First-principles data

hydroxylated α-cristobalite SiO$_2$(101) with 4.9 single silanols per nm², reaction O-Mn(iPr-amd)* + N2H4 → O-Mn(NHNH2)* + HiPr-amd (co-reactant's ligand exchange; following O-H* + Mn(iPr-amd)2 → O-Mn(iPr-amd)* + HiPr-amd; the grafted Mn is bonded to one O and one OH of the surface; iPr-amd = N,N'-diisopropylacetamidinato), periodic surface cell, 1.63 nm² by transition-state theory on HSE06-D3(BJ)//r²SCAN+rVV10 (remark: r2SCAN+rVV10 missed its lab check on barriers; a barrierless path may exist; a lower path may exist; the products lie above the transition state) -> log10 of the rate constant of crossing the barrier in s⁻¹ (from the adsorbed state, 400 °C) 7.8
YF$_3$ (010) surface, ligand transfer F* + Sn(acac)2 → acac* + SnF(acac), which hands acac to a top Y atom (originally bonded to 8 F), 1.66 nm^2 surface supercell by transition-state theory on ωB97M-V//r²SCAN+rVV10 (remark: r2SCAN+rVV10 missed its lab check on barriers; a lower path may exist; the products lie above the transition state) -> log10 of the rate constant of crossing the barrier in s⁻¹ (from an intermediate, 150 °C) 6.7, log10 of the rate constant of crossing the barrier in s⁻¹ (from an intermediate, 250 °C) 7.8, log10 of the rate constant of crossing the barrier in s⁻¹ (from an intermediate, 350 °C) 8.6
bare Al(111), reaction F* + H* → HF (ligand's removal by adsorbed hydrogen; following HF → F* + H*), 1.10 nm² cell by transition-state theory on rev-vdW-DF2//r²SCAN+rVV10 (remark: not checked against measurements) -> log10 of the rate constant of crossing the barrier in s⁻¹ (100 °C) -4.1, log10 of the rate constant of crossing the barrier in s⁻¹ (200 °C) -0.5, log10 of the rate constant of crossing the barrier in s⁻¹ (300 °C) 1.9, log10 of the rate constant of crossing the barrier in s⁻¹ (400 °C) 3.6
amorphous Si$_2$N$_2$O surface with 1.7 NH$_2$/nm², 3.4 OH/nm² and 3.4 NH/nm², etch step (*NH)2(*O)Si(OH) + HF(g) + H2O(g) → (*NH)2SiF(OH) + *OH + H2O(g) (HF breaking the Si-O back bond, with H2O as the proton's relay), central Si with r(Si–O) = 1.62, 1.66 Å and r(Si–N) = 1.70, 1.73 Å before reaction, scissile bond 1.66 Å, A$_{cell}$ = 1.18 nm² by transition-state theory on RPBE//r²SCAN+rVV10 (remark: r2SCAN+rVV10 missed its lab check on barriers; a lower path may exist; its edge-sharing tetrahedra may be unusually reactive; one patch of a glass that a learned potential made; one site of one small amorphous model; the surface is metastable, as it has a lower form) -> log10 of the rate constant of crossing the barrier in s⁻¹ (from the adsorbed state, 25 °C) -36.4, log10 of the rate constant of crossing the barrier in s⁻¹ (from the adsorbed state, 250 °C) -15.8, log10 of the rate constant of crossing the barrier in s⁻¹ (from the adsorbed state, 600 °C) -4.9